formula; symmetry; method; mean atomic volume [Å³ per atom]
ordered Ge2.5Sn0.5N4; Pm, No. 6; vdW-DF-C09; 13.1
delta-Al3Ni2; -; DFT-PBE; 13.9